Relaxed structures from a DFT study of interstitial H near the interface of SiO2 on GaN(1-100)

They can include metastable forms and reference structures, such as a clean host or a free molecule. Learned potentials proposed many of the starting structures, and made any amorphous part.

A periodic cell (Ga80H5N80O70Si35, charge -1), relaxed in HSE06:
270
Lattice="12.7344 0 0 0 10.3688 0 -0.7418 0.9081 25.2844" pbc="T T T"
N 10.898 4.732 0.392
Ga 10.911 2.758 0.574
Ga 10.938 7.965 0.631
Ga 1.391 8.075 0.637
N 10.859 9.921 0.633
N 1.476 10.066 0.599
Ga 1.41 2.826 0.675
N 7.716 4.639 0.695
N 1.405 4.777 0.66
N 4.588 4.87 0.677
Ga 7.738 8.048 0.669
Ga 4.603 2.911 0.805
Ga 4.555 8.096 0.818
N 4.63 10.046 0.814
Ga 7.737 2.724 0.92
N 7.705 10.018 0.88
Ga 12.525 0.268 1.484
Ga 9.345 5.39 1.524
Ga 12.486 5.45 1.453
N 12.515 2.216 1.55
Ga 2.967 5.508 1.604
N 9.342 7.338 1.585
N 12.54 7.4 1.578
Ga 9.352 0.241 1.7
Ga 2.996 0.313 1.685
N 9.41 2.183 1.696
N 2.987 2.26 1.666
Ga 6.186 5.456 1.668
N 2.923 7.449 1.671
N 6.17 7.399 1.669
Ga 6.159 0.295 1.82
N 6.125 2.231 1.816
N 12.501 4.802 3.321
N 12.526 9.99 3.348
Ga 12.509 2.842 3.395
N 2.967 4.826 3.425
N 9.348 4.792 3.384
Ga 9.347 7.991 3.423
Ga 12.523 8.025 3.407
Ga 9.372 2.842 3.494
Ga 2.966 2.872 3.49
N 6.158 4.817 3.487
Ga 2.941 8.045 3.495
Ga 6.164 8.02 3.506
N 9.351 9.947 3.49
N 2.968 10.002 3.479
Ga 6.154 2.87 3.593
N 6.152 9.968 3.583
Ga 1.35 0.264 4.348
N 1.354 2.218 4.347
Ga 1.344 5.442 4.321
Ga 10.94 5.432 4.316
N 10.942 7.38 4.338
Ga 7.774 0.243 4.426
Ga 10.959 0.239 4.351
Ga 4.543 0.262 4.437
N 4.539 2.215 4.427
N 7.781 2.2 4.416
N 10.959 2.194 4.375
Ga 7.777 5.436 4.371
Ga 4.547 5.456 4.386
N 1.348 7.392 4.372
N 4.544 7.4 4.384
N 7.772 7.379 4.373
Ga 1.355 2.838 6.193
Ga 7.766 2.836 6.246
Ga 10.931 2.833 6.207
N 1.35 4.791 6.156
N 4.555 4.796 6.206
N 7.764 4.786 6.195
N 10.92 4.785 6.152
Ga 1.356 8.019 6.21
Ga 4.547 8.019 6.23
Ga 7.766 8.015 6.211
Ga 10.932 8.014 6.179
N 1.357 9.976 6.174
N 4.544 9.97 6.238
N 7.761 9.966 6.234
N 10.938 9.968 6.178
Ga 4.548 2.845 6.25
N 2.943 2.19 7.104
N 6.161 2.195 7.122
N 12.508 2.189 7.11
Ga 2.942 5.43 7.102
Ga 6.166 5.425 7.115
Ga 9.351 5.419 7.127
Ga 12.497 5.423 7.104
N 2.944 7.378 7.116
N 6.165 7.373 7.081
N 9.359 7.371 7.112
N 12.5 7.372 7.107
Ga 2.94 10.603 7.128
Ga 6.151 10.609 7.124
Ga 9.359 10.604 7.128
Ga 12.515 10.607 7.116
N 9.352 2.191 7.151
Ga -0.24 2.822 8.945
Ga 2.948 2.825 8.936
N -0.26 4.77 8.926
N 2.941 4.778 8.92
N 6.175 4.774 8.935
Ga 6.162 8.006 8.919
N 2.943 9.945 8.937
N -0.232 9.957 8.93
N 6.152 9.958 8.929
N 9.346 9.961 8.948
Ga 6.157 2.828 8.961
Ga 9.333 2.823 8.998
N 9.34 4.77 8.957
Ga -0.234 8.005 8.951
Ga 2.942 7.99 8.985
Ga 9.36 8.004 8.953
N 1.353 2.147 9.801
N 4.556 2.158 9.812
Ga 1.336 5.435 9.839
Ga 4.557 5.427 9.821
N 7.761 7.343 9.809
N 4.59 7.369 9.796
Ga 4.541 10.57 9.849
Ga 7.732 10.608 9.84
N 7.73 2.196 9.92
N 10.923 2.183 9.91
Ga 7.757 5.389 9.903
Ga 10.911 5.394 9.921
N 10.933 7.348 9.901
N 1.316 7.375 9.867
Ga 1.362 10.558 9.88
Ga 10.937 10.591 9.876
Ga 1.348 2.811 11.592
Ga 4.545 2.797 11.626
N 1.29 4.741 11.614
N 4.583 4.726 11.596
Ga 7.756 8.004 11.604
N 7.72 9.953 11.63
Ga 4.531 7.986 11.68
Ga 10.955 7.97 11.736
N 1.359 9.924 11.693
N 4.534 9.946 11.654
N 10.937 9.923 11.68
Ga 7.695 2.819 11.79
Ga 10.929 2.826 11.754
N 7.773 4.759 11.759
N 10.873 4.772 11.774
Ga 1.392 7.972 11.793
N 2.985 7.244 12.353
N 2.932 2.193 12.487
Ga 2.949 5.411 12.47
N 6.217 7.317 12.539
N -0.19 2.104 12.601
N 9.322 2.119 12.607
Ga 6.11 5.361 12.6
N 9.314 7.388 12.605
Ga 6.116 10.52 12.604
Ga 9.318 10.551 12.552
N 6.086 2.114 12.711
Ga -0.214 5.344 12.685
Ga -0.21 10.5 12.656
Ga 2.955 10.548 12.676
Ga 9.314 5.408 12.802
N -0.246 7.295 12.848
H 9.349 2.388 13.59
O 2.846 4.513 14.039
Si 2.877 2.926 14.093
O 6.038 4.397 14.143
O 6.109 9.534 14.129
Si 0.025 2.754 14.216
O -0.248 4.326 14.2
Si 6.36 7.961 14.176
Si 9.237 8.146 14.208
O -0.234 9.577 14.237
O 9.214 9.74 14.152
H 2.959 10.187 14.166
Si 5.749 2.84 14.309
H 2.75 7.887 14.479
Si 12.182 8.028 14.474
O 9.332 4.977 14.601
O 1.51 2.353 14.751
O 4.244 2.429 14.781
O 7.826 7.598 14.814
O 5.231 7.085 14.91
O 10.628 7.69 14.887
O 11.687 1.921 15.091
Si 3.783 7.572 15.428
O 6.604 2.158 15.473
O 0.204 7.397 15.773
Si 9.285 4.681 16.18
O 4.141 8.96 16.201
O 3.264 6.375 16.374
Si 11.37 2.312 16.616
O 10.35 3.532 16.59
O 7.851 4.091 16.652
Si 7.236 2.628 16.87
O 8.29 1.443 17.086
O 9.573 5.875 17.242
O 0.006 2.774 17.331
O 10.798 1.038 17.44
Si 0.157 7.583 17.393
O 0.532 9.136 17.658
Si 4.028 9.24 17.756
Si 2.883 6.473 17.922
O 2.882 10.365 17.975
O 1.275 6.608 18.06
O 11.492 7.294 18.141
Si 9.367 1.092 18.195
O 6.304 2.685 18.181
O 5.403 9.704 18.442
O 3.618 7.823 18.458
Si 10.112 6.577 18.585
Si 1.454 10.004 18.647
O 3.475 5.182 18.668
Si 0.402 2.516 18.869
O 8.966 10.1 18.896
O 0.701 0.959 19.12
O 8.957 7.586 19.102
O 1.678 3.391 19.198
O 9.418 2.284 19.294
O 4.18 2.752 19.559
Si 3.1 3.932 19.613
Si 5.765 2.495 19.682
O 11.942 2.998 19.826
O 10.401 5.658 19.916
Si 8.606 8.922 19.919
O 1.805 9.1 19.915
Si 5.703 9.841 20.03
O 6.03 1.028 20.298
Si 10.559 2.45 20.431
O 7.041 8.982 20.363
O 6.451 3.497 20.749
O 4.369 9.399 20.861
O 10.856 0.971 20.984
O 3.115 7.098 21.014
Si 2.903 8.691 21.009
O 3.064 4.473 21.129
O 8.12 5.463 21.157
O 9.544 9.069 21.234
Si 9.716 5.152 21.301
O 5.372 5.811 21.283
O 9.999 3.56 21.455
Si 6.668 4.865 21.558
Si 3.784 5.802 21.659
O -0.622 9.032 21.784
Si 10.771 9.955 21.809
O 2.097 9.079 22.337
O 10.323 5.806 22.688
Si 0.588 9.29 22.857
O 0.339 10.885 23.135
O 6.715 4.73 23.175
O 3.442 5.782 23.241
O 10.56 10.453 23.322
O 2.645 0.952 23.837
O 8.229 11.071 23.809
O 5.438 11.113 23.873
O 8.265 6.657 23.956
Si 9.871 6.502 24.09
O 5.624 6.853 24.141
O 0.478 8.432 24.209
Si 9.758 1.065 24.28
Si 1.112 1.323 24.267
O 10.102 2.627 24.347
Si 6.9 5.9 24.263
O 0.785 2.88 24.357
Si 4.044 6.656 24.433
O 10.435 7.957 24.352
H 7.018 8.781 24.435
Si 6.875 1.2 24.526
Si 4.047 1.344 24.496
O 4.102 2.936 24.546
O 3.482 8.131 24.549
O 6.973 2.771 24.638
H 0.701 6.029 24.983

A periodic cell (Ga160H9N160O140Si70, charge +1), relaxed in HSE06:
539
Lattice="12.7344 10.3688 0 -12.7344 10.3688 0 -0.7418 0.9081 25.2844" pbc="T T T"
N -1.839 4.702 0.42
N -1.839 15.071 0.425
Ga -1.829 2.727 0.596
N 4.575 4.835 0.636
Ga 1.394 8.045 0.606
N -11.272 10.035 0.606
N 1.462 10.035 0.607
Ga -1.829 13.098 0.601
N 4.574 15.202 0.634
Ga 1.393 18.413 0.606
Ga 1.405 2.793 0.692
N -5.02 4.61 0.701
N 1.397 4.746 0.676
Ga -1.801 7.935 0.655
Ga -4.997 8.016 0.7
Ga 7.738 8.016 0.702
N -1.883 9.889 0.654
N 10.852 9.889 0.651
Ga 1.405 13.163 0.693
N -5.019 14.978 0.705
N 1.396 15.115 0.676
Ga -1.802 18.304 0.659
Ga -8.184 8.052 0.802
Ga 4.552 8.055 0.808
N -8.113 10.008 0.831
N 4.621 10.01 0.834
Ga -8.141 13.246 0.807
Ga 4.593 13.245 0.807
N -5.037 9.985 0.91
N 7.697 9.985 0.911
Ga -5.003 13.064 0.945
Ga 7.731 13.065 0.943
Ga -0.215 0.238 1.499
Ga -3.396 5.362 1.544
Ga -0.252 5.424 1.472
Ga -0.215 10.607 1.5
Ga -3.395 15.731 1.548
Ga -0.25 15.793 1.475
N -0.223 2.188 1.578
Ga 2.969 5.479 1.597
N -3.391 7.311 1.628
N -0.183 7.376 1.59
N -0.223 12.557 1.579
Ga 2.969 15.847 1.596
N -3.391 17.68 1.632
N -0.183 17.746 1.593
Ga -6.564 5.423 1.652
Ga 6.172 5.424 1.655
N -6.576 7.366 1.688
N 2.92 7.42 1.675
N 6.159 7.367 1.691
Ga -9.748 10.648 1.693
Ga -3.388 10.58 1.725
Ga 2.986 10.65 1.695
Ga 9.347 10.58 1.724
N -3.331 12.524 1.729
N 9.404 12.525 1.727
N -9.752 12.6 1.689
N 2.982 12.6 1.689
N 2.92 17.789 1.673
Ga -6.588 10.634 1.838
Ga 6.147 10.635 1.84
N -6.621 12.573 1.837
N 6.113 12.574 1.837
Ga -0.224 2.823 3.416
N -3.386 4.775 3.42
N -0.229 4.786 3.353
N 2.972 4.81 3.439
Ga -0.202 8.007 3.424
N -0.206 9.972 3.379
Ga -0.224 13.192 3.417
N -3.386 15.143 3.423
N -0.229 15.155 3.355
N 2.972 15.179 3.438
Ga -0.202 18.376 3.426
N -0.207 20.341 3.379
Ga -3.363 2.822 3.52
Ga 2.967 2.853 3.505
Ga -9.792 8.024 3.501
Ga -6.576 7.998 3.523
Ga -3.383 7.97 3.465
Ga 2.942 8.024 3.502
Ga 6.159 7.999 3.525
Ga 9.351 7.971 3.468
N -3.383 9.929 3.528
N 9.352 9.929 3.528
N -9.768 9.982 3.502
N 2.966 9.982 3.503
Ga -3.363 13.19 3.522
Ga 2.967 13.223 3.505
N -6.581 15.17 3.498
N 6.153 15.17 3.496
N -6.586 9.948 3.613
N 6.149 9.948 3.614
Ga -6.585 13.22 3.609
Ga 6.15 13.221 3.608
Ga -1.789 5.419 4.345
Ga 1.352 5.428 4.338
Ga -1.788 15.788 4.347
Ga 1.353 15.798 4.34
N -1.773 2.181 4.412
N 1.357 2.206 4.382
Ga -4.965 5.421 4.389
Ga 4.548 5.442 4.401
N -8.195 7.388 4.427
N -4.971 7.366 4.421
N -1.776 7.369 4.389
N 1.356 7.38 4.415
N 4.54 7.387 4.428
N 7.763 7.366 4.424
Ga -11.382 10.618 4.37
Ga -1.771 10.592 4.38
Ga 1.353 10.619 4.371
Ga 10.963 10.592 4.38
N -1.773 12.55 4.413
N 1.357 12.575 4.382
N 7.776 12.556 4.45
Ga -4.965 15.79 4.391
Ga 4.548 15.811 4.401
N -1.777 17.738 4.391
N 1.357 17.75 4.415
Ga -8.194 10.615 4.457
Ga -4.964 10.595 4.452
Ga 4.54 10.617 4.458
Ga 7.77 10.596 4.453
N -8.197 12.571 4.461
N -4.959 12.556 4.45
N 4.538 12.571 4.461
Ga -1.794 2.829 6.234
Ga 1.363 2.835 6.216
N -4.972 4.787 6.234
N -1.797 4.786 6.202
N 1.364 4.792 6.195
N 4.559 4.796 6.243
Ga -1.78 8.009 6.229
Ga 1.37 8.02 6.247
N -11.366 9.975 6.215
N -1.783 9.963 6.225
N 1.368 9.975 6.215
N 10.951 9.964 6.226
Ga -1.793 13.199 6.235
Ga 1.363 13.206 6.217
N -4.972 15.155 6.236
N -1.797 15.156 6.203
N 1.364 15.163 6.195
N 4.559 15.167 6.242
Ga -1.779 18.378 6.232
Ga 1.371 18.387 6.248
Ga -8.188 8.018 6.265
Ga -4.976 8.01 6.255
Ga 4.546 8.019 6.264
Ga 7.759 8.011 6.257
N -8.189 9.969 6.277
N -4.975 9.962 6.278
N 4.545 9.969 6.277
N 7.759 9.962 6.279
Ga -8.182 13.211 6.272
Ga -4.967 13.2 6.27
Ga 4.553 13.213 6.273
Ga 7.767 13.201 6.269
Ga -0.217 5.427 7.142
Ga 2.951 5.434 7.132
N -9.784 12.566 7.149
N 2.95 12.567 7.148
Ga -6.568 15.797 7.147
Ga -0.216 15.797 7.145
Ga 2.951 15.803 7.136
Ga 6.165 15.797 7.149
N -0.214 2.192 7.157
Ga -3.378 5.422 7.15
N -6.585 7.38 7.168
N -3.368 7.374 7.156
N -0.199 7.379 7.203
N 2.952 7.385 7.203
N 6.148 7.378 7.169
Ga -9.787 10.609 7.159
Ga -6.583 10.606 7.159
Ga -3.37 10.606 7.154
Ga -0.206 10.608 7.154
Ga 2.948 10.613 7.158
Ga 6.151 10.609 7.159
Ga 9.363 10.605 7.155
N -6.573 12.565 7.167
N -3.378 12.563 7.184
N -0.215 12.563 7.157
N 6.163 12.567 7.166
N 9.357 12.562 7.184
Ga -3.377 15.791 7.152
N -3.369 17.743 7.159
N -0.199 17.75 7.204
N 2.952 17.757 7.203
Ga -0.206 20.973 7.154
Ga -0.226 2.834 8.975
N -3.381 4.786 8.998
N -0.221 4.793 8.993
N 2.954 4.796 8.973
Ga -6.589 8.017 9.003
Ga -3.365 8.018 8.982
Ga -0.185 8.021 9.047
Ga 6.146 8.02 9.001
N -9.778 9.974 8.993
N -6.588 9.969 8.986
N -3.38 9.974 8.99
N -0.204 9.968 8.99
N 2.955 9.973 8.991
N 6.144 9.968 8.985
N 9.352 9.974 8.992
Ga -9.774 13.206 8.964
Ga -6.566 13.209 8.988
Ga -3.389 13.205 9.018
Ga -0.223 13.209 8.978
Ga 2.96 13.211 8.966
Ga 6.165 13.213 8.99
Ga 9.341 13.204 9.018
N -6.563 15.162 8.995
N -3.381 15.155 9
N -0.221 15.167 8.992
N 2.954 15.17 8.973
N 6.171 15.166 8.994
Ga -3.363 18.386 8.985
N -0.204 20.337 8.993
Ga 2.956 8.03 9.05
Ga -0.181 18.386 9.053
Ga 2.957 18.395 9.054
N -1.799 2.202 9.94
N 1.37 2.18 9.866
Ga -4.966 5.409 9.934
Ga -1.808 5.416 9.945
Ga 4.562 5.443 9.858
Ga 1.367 5.457 9.892
N -4.968 7.363 9.862
N -1.781 7.369 9.948
N 7.764 7.361 9.862
Ga -11.356 10.579 9.931
Ga -8.181 10.592 9.901
Ga -4.994 10.625 9.871
Ga -1.788 10.614 9.905
Ga 1.379 10.59 9.928
Ga 4.55 10.601 9.901
Ga 7.736 10.628 9.871
Ga 10.945 10.609 9.905
N -8.17 12.557 9.871
N -1.8 12.574 9.941
N 1.369 12.553 9.86
N 4.565 12.56 9.867
Ga -4.963 15.778 9.932
Ga -1.804 15.785 9.949
Ga 1.37 15.828 9.906
Ga 4.558 15.813 9.873
N -8.183 7.397 9.981
N 4.549 7.39 9.981
N -4.994 12.583 9.954
N 7.74 12.584 9.952
N -1.782 17.74 9.952
N 1.4 7.399 10.076
N 1.4 17.775 10.08
Ga 1.36 2.872 11.63
Ga -4.959 8.037 11.645
Ga 7.778 8.041 11.642
Ga 1.376 13.248 11.635
N 1.366 4.836 11.72
N 4.562 4.804 11.679
N -8.2 9.969 11.73
N -5.01 9.985 11.672
N -1.784 9.96 11.722
N 4.531 9.964 11.724
N 7.718 9.984 11.673
N 10.949 9.958 11.723
Ga -8.163 13.215 11.658
Ga 4.552 13.222 11.664
N 1.36 15.211 11.718
N 4.562 15.179 11.679
Ga -1.802 2.849 11.77
N -4.945 4.781 11.8
N -1.826 4.796 11.803
Ga -8.155 8.024 11.843
Ga -1.785 8.014 11.763
Ga 4.59 8.039 11.831
N -11.344 9.943 11.766
N 1.386 9.941 11.754
Ga -5.011 13.205 11.808
Ga -1.791 13.223 11.775
Ga 7.711 13.208 11.811
N -4.95 15.147 11.801
N -1.83 15.172 11.805
Ga -1.776 18.377 11.771
Ga 1.386 8.031 11.987
Ga 1.411 18.38 12.01
N -9.784 12.639 12.529
N 2.948 12.602 12.517
N -0.164 2.154 12.621
Ga 2.987 5.442 12.561
N -6.481 7.34 12.611
N 6.25 7.341 12.612
N -3.41 7.426 12.65
Ga -3.405 10.587 12.59
Ga 9.323 10.587 12.586
N -3.395 12.52 12.64
N -0.162 12.523 12.61
N 9.336 12.519 12.637
Ga -6.577 15.758 12.646
N -3.414 17.797 12.648
Ga -0.228 5.381 12.737
Ga -6.591 10.545 12.665
Ga -9.768 10.603 12.705
Ga -0.203 10.557 12.689
Ga 2.96 10.626 12.712
Ga 6.133 10.556 12.662
N -6.645 12.517 12.734
N 6.089 12.514 12.722
Ga 6.147 15.749 12.653
Ga 2.984 15.787 12.652
Ga -0.208 20.913 12.691
Ga -3.394 5.446 12.814
Ga -0.213 15.743 12.751
Ga -3.388 15.817 12.813
N -0.243 7.329 12.891
N -0.241 17.701 12.908
N 3.105 7.344 13.109
N 3.105 17.75 13.1
H -3.364 12.792 13.623
H 9.365 12.788 13.62
O 2.88 14.822 14.15
Si 0.021 2.774 14.243
O -0.115 4.362 14.247
O 2.86 4.437 14.172
O -6.633 9.543 14.188
O 6.074 9.543 14.185
O -3.568 9.779 14.185
O 9.161 9.782 14.183
H 2.893 10.275 14.191
H -9.825 10.379 14.214
Si -9.846 13.13 14.174
Si 0.037 13.134 14.243
Si 2.89 13.239 14.159
O -0.197 14.712 14.249
O -6.82 14.798 14.176
O 5.988 14.776 14.179
Si -6.356 7.972 14.256
Si 6.382 7.982 14.252
Si -3.511 8.187 14.254
O -0.211 9.614 14.256
Si -6.968 13.22 14.33
Si 5.751 13.208 14.329
Si -3.512 18.559 14.251
O -0.222 19.992 14.269
Si -0.579 8.082 14.496
Si -0.582 18.454 14.514
O -3.227 5.047 14.589
O -3.311 15.424 14.593
O 1.494 2.31 14.81
O 1.506 12.676 14.78
O 4.265 12.726 14.813
O -7.52 7.088 14.943
Si 3.65 7.472 14.859
O -4.898 7.607 14.886
O 7.832 7.619 14.888
O -2.118 7.767 14.935
O -8.46 12.754 14.856
Si 3.638 17.859 14.882
O -2.127 18.135 14.933
H 2.832 5.018 14.993
O 5.223 7.095 14.954
O -1.077 12.289 15.046
O -1.102 1.969 15.062
O 6.648 12.514 15.442
O -6.059 12.559 15.445
O 0.189 7.368 15.72
O -9.047 8.927 15.673
O 3.61 8.866 15.686
O 2.924 6.314 15.801
O 2.85 16.826 15.831
O 0.16 17.764 15.759
Si -3.366 4.729 16.16
Si -3.393 15.092 16.163
O -4.82 4.123 16.461
O -4.862 14.546 16.534
Si -1.362 2.326 16.617
O -2.316 3.594 16.632
Si -1.394 12.657 16.582
O -2.395 13.888 16.554
Si 7.275 13.075 16.814
Si -5.487 13.112 16.851
O 8.258 11.857 17.127
O -4.527 11.889 17.194
O 0.058 2.714 17.268
O -3.172 5.899 17.254
Si 0.101 7.555 17.343
Si 3.884 9.134 17.287
Si -8.837 9.166 17.284
O -0.014 13.094 17.278
O -3.1 16.236 17.259
O -1.997 11.39 17.371
O 10.78 11.43 17.414
Si 0.099 17.958 17.38
Si 2.803 6.358 17.476
Si 2.788 16.785 17.462
O 0.408 9.122 17.565
O -9.942 10.296 17.646
O 0.404 19.532 17.587
O 2.789 10.261 17.651
O 1.257 6.54 17.866
O -9.101 7.708 17.949
O 3.642 7.652 17.922
O 1.249 16.954 17.922
O -7.452 9.631 18.003
O 5.276 9.59 17.987
O 3.415 5.029 18.134
O -6.49 13.366 18.072
O 6.33 13.353 18.075
O 3.422 15.467 18.135
O -1.237 7.237 18.154
Si -3.38 11.476 18.208
Si 9.359 11.452 18.193
O -1.246 17.661 18.195
Si -11.287 9.981 18.492
Si 1.429 9.958 18.479
Si -2.624 6.548 18.621
Si -2.607 16.912 18.635
Si 0.429 2.491 18.826
O 9.034 10.021 18.779
O -3.717 10.069 18.837
Si 0.439 12.855 18.807
O 0.789 11.303 19.038
O -3.767 7.556 19.134
O -11.916 11.325 19.08
O 1.692 13.773 19.062
O -3.79 17.885 19.138
O 1.636 3.454 19.155
O -3.263 12.649 19.314
O 9.397 12.599 19.332
Si 3.112 14.408 19.33
Si 3.099 4.002 19.37
O -8.591 13.159 19.437
O 4.196 13.23 19.416
Si -6.999 12.935 19.537
Si 5.772 12.945 19.524
Si 5.63 9.85 19.582
Si -7.1 9.858 19.598
O -0.804 2.932 19.741
O 1.846 8.971 19.663
O 1.86 19.364 19.675
Si 8.558 8.909 19.831
O -6.667 11.396 19.821
O 6.046 11.389 19.792
O -0.728 13.301 19.808
O -2.309 5.619 19.931
Si -4.179 8.926 19.856
O -2.291 15.982 19.945
O -5.796 8.987 20.047
O 6.941 8.989 20.027
Si -2.153 2.398 20.427
Si -2.105 12.775 20.441
O -8.419 9.599 20.52
O 4.307 9.583 20.497
O -6.337 13.791 20.745
O 3.126 4.714 20.801
Si -9.803 8.795 20.847
Si 2.922 8.789 20.837
O 6.445 13.76 20.755
O 3.066 15.093 20.782
O 3.347 7.257 20.928
O 3.365 17.635 20.946
O -1.848 11.285 20.966
O 10.889 11.292 20.967
O -4.573 5.347 21.155
O 5.491 5.819 21.228
O -3.316 9.109 21.228
O 9.422 9.114 21.2
O -4.557 15.692 21.162
O 5.462 16.134 21.217
Si -2.974 5.094 21.323
Si -2.956 15.455 21.334
O -2.649 3.512 21.474
Si 3.897 5.902 21.538
O -2.618 13.877 21.494
Si 6.702 15.142 21.548
Si 3.87 16.252 21.53
Si -6.03 15.157 21.55
O -0.677 8.998 21.781
Si -2.023 9.919 21.805
O -0.677 19.368 21.777
Si -2.024 20.288 21.794
O -10.676 9.173 22.14
O 2.058 9.177 22.129
O -2.392 5.769 22.71
O -2.382 16.138 22.719
Si 0.583 9.304 22.791
Si 0.581 19.671 22.791
O 3.493 5.796 23.11
O -12.423 10.885 23.123
O 0.315 10.886 23.12
O 3.481 16.148 23.109
O -6.023 15.05 23.172
O 6.723 15.046 23.171
O -2.207 10.428 23.319
O 10.518 10.422 23.31
O -4.522 11.043 23.837
O 8.21 11.042 23.837
O -7.307 11.073 23.896
O 5.426 11.069 23.898
O -10.107 11.264 23.855
O 2.628 11.26 23.857
O -4.461 6.612 23.959
O -4.459 16.974 23.958
Si -2.856 6.466 24.108
O -7.106 6.806 24.127
O 5.634 6.814 24.139
Si -2.854 16.834 24.114
O 0.563 8.442 24.151
O 0.555 18.81 24.152
Si -5.83 5.853 24.255
Si -2.991 11.405 24.297
Si 9.742 11.401 24.293
Si -11.639 11.661 24.269
Si 1.097 11.661 24.27
Si -5.829 16.222 24.26
O -2.646 2.594 24.372
O 0.789 2.854 24.375
Si 4.044 6.62 24.376
O -2.287 7.92 24.379
O -2.647 12.966 24.377
O 0.79 13.222 24.376
Si 4.038 16.979 24.367
O -2.291 18.29 24.383
O -9.256 8.088 24.524
O 3.482 8.097 24.527
H -5.703 8.728 24.47
H 7.039 8.728 24.473
Si -8.704 11.67 24.508
Si 4.03 11.668 24.51
Si -5.875 11.537 24.552
Si 6.858 11.536 24.553
O -8.659 13.263 24.552
O 4.075 13.26 24.553
O -5.785 13.108 24.668
O 6.946 13.107 24.668
H 0.687 5.988 24.995
H 0.685 16.357 24.995
